According to PET-MAD-S 1.6+D3(BJ) (machine-learned potential), a neutral Te vacancy (V_Te) (site 3 of 5) in monoclinic BiSb₃SeTe₅ [Cm] (30-atom cell, μi = μi(pure element)) has a formation energy of 1.58 eV.
According to DFT (PBEsol), a neutral Al vacancy (V_Al) in tetragonal MgAl₂S₂Se₂ [I4₁md] (28-atom cell, μi = μi(pure element)) (remark: doubtful) has a formation energy of 5.34 eV.
At the DFT (PBE) level, a neutral Pt vacancy (V_Pt) in half-Heusler TiPtSn (24-atom cell, μi = μi(pure element)) shows a formation energy of 3.47 eV.
At the DFT-LDA level, a neutral Zr vacancy (V_Zr) in tetragonal Zr₂Ir [I4/mcm] (supercell of 24 atoms, under zirconium-rich conditions) (remark: doubtful: it includes the strain energy of another functional's geometry) shows a formation energy of 3.57 eV.
According to DFT (PBE), a neutral native As interstitial (Asᵢ) in tetragonal BaTi₂As₂O [P4/mmm] (24-atom cell, μi = μi(pure element)) has a formation energy of 1.59 eV.
At the r2SCAN+rVV10 level, a neutral Cr vacancy (V_Cr) in orthorhombic CrTiHfN₃ [Imm2] (30-atom cell, μi = μi(pure element)) (remark: doubtful: it includes the strain energy of another functional's geometry) shows a formation energy of 0.40 eV.
According to PBEsol+D3(BJ), a neutral C vacancy (next to 4 Ge) in SiGeC2 [P-4m2] (32-atom cell, from the pure elements) (remark: doubtful: it includes the strain energy of another functional's geometry) has a formation energy of 2.26 eV.
At the PET-OMat-S (machine-learned potential) level, a neutral As antisite on the P site (As_P) in rhombohedral CdTiPAs [R3m] (+1% biaxial epitaxial strain on (0001) (ordered-phase indexing), 32-atom simulation cell, elemental phases as reference) shows a formation energy of 0.18 eV.
At the r2SCAN meta-GGA level, a neutral Se antisite on the S site (Se_S) (site 2 of 2) in trigonal ordered CdS₀.₅Se₀.₅ [P3m1] (32-atom cell, μi = μi(pure element)) shows a formation energy of 0.09 eV.
At the PET-OMat-S (machine-learned potential) level, a neutral Cu vacancy (V_Cu) in tetragonal TlCuZrN₂ [P4̄m2] (40-atom cell, μi = μi(pure element)) shows a formation energy of -0.13 eV.
According to SCAN, a neutral native N interstitial (Nᵢ) in rhombohedral Al₃NO₃ [R3̄m] (28-atom cell, μi = μi(pure element)) (remark: doubtful: it includes the strain energy of another functional's geometry) has a formation energy of 5.54 eV.
According to AM05, a neutral Mg vacancy in MgHf [R-3m] (32-atom cell, Hf-rich) (remark: doubtful: it includes the strain energy of another functional's geometry) has a formation energy of 2.23 eV.